First-principles data

We ran r2SCAN on HSE06 geometries on F on O's site next to Y on Zr's site in HfZrO4 in Pc (polar orthorhombic phase, Hf and Zr in alternate (001) planes, charge -1, spin 1/2, on the O site with 1 Hf and 2 Zr at a mean 2.11 Å, about C1 symmetry, nucleus: Hf with 7 O at 2.05 to 2.25 Å, 3.24 Å from the atom with the most spin) (remark: this charge is never the stable one) and found that its local spin population from Voronoi analysis is 0.071 electrons.

We ran HSE06 on C_O–Ca_Hf in baddeleyite-type hafnium(IV) oxide (charge -1, spin 1/2, on the O site with 3 Hf at a mean 2.08 Å, about C1 symmetry, nucleus: Hf with 6 O at 2.03 to 2.28 Å and 1 C at 2.22 Å, 2.22 Å from the atom with the most spin) and found that its local spin population from Voronoi analysis is 0.014 electrons and its integrated d spin density inside the atomic PAW sphere is 0.008 electrons.

When a Pt_Si center in 3C-carborundum (3C polytype, charge 0, spin 1, about Cs symmetry, nucleus: C with 3 Si at 1.84 to 1.88 Å and 1 Pt at 2.04 Å, 2.04 Å from the atom with the most spin, mean of 2 alike) is calculated with r2SCAN on HSE06 geometries (remark: the ground state is unsure), the local spin population from Voronoi analysis is 0.190 electrons.

When Au_Si–Ge_Si in elemental silicon-I (charge +1, spin 1, about Cs symmetry, nucleus: Si with 4 Si at 2.35 to 2.36 Å, 5.87 Å from the atom with the most spin) is calculated with PBEsol on HSE06 geometries (remark: the ground state is unsure), the local spin population from Voronoi analysis is 0.026 electrons.

We ran PBEsol on HSE06 geometries on a Ru_Zr center in monoclinic zirconium(IV) oxide (charge 0, spin 1, about C1 symmetry, nucleus: Zr with 7 O at 2.05 to 2.26 Å, 3.17 Å from the atom with the most spin) and found that its local spin population from Voronoi analysis is 0.005 electrons.

We ran HSE06 on a Cu_Ge center in diamond-cubic germanium (at the measured lattice, charge 0, spin 1/2, about Cs symmetry, nucleus: Ge with 4 Ge at 2.45 to 2.46 Å, 3.99 Å from the atom with the most spin, mean of 2 alike) (remark: probably depends on the cell's size; sensitive to the k-mesh) and found that its local spin population from Voronoi analysis is 0.040 electrons, its atomic s spin population ρ_s (PAW sphere) is 0.002 electrons, its p-orbital spin population in the atom's PAW sphere is 0.021 electrons and its integrated d spin density inside the atomic PAW sphere is 0.002 electrons.

We ran PBEsol on HSE06 geometries on an Os_Si center in β-trisilicon tetranitride in No. 176 (charge +2, spin 1, about Cs symmetry, nucleus: Si with 4 N at 1.70 to 1.79 Å, 3.17 Å from the atom with the most spin) (remark: the ground state is unsure) and found that its local spin population from Voronoi analysis is 0.006 electrons.

When B on Si's site next to Si on Hf's site in HfSiO4 in I41/amd (charge 0, spin 1/2, about C1 symmetry, nucleus: O with 1 Si at 1.68 Å and 1 Hf at 2.49 Å, with the most spin) is calculated with r2SCAN on HSE06 geometries (remark: a lower, rearranged state exists), the local spin population from Voronoi analysis is 0.685 electrons.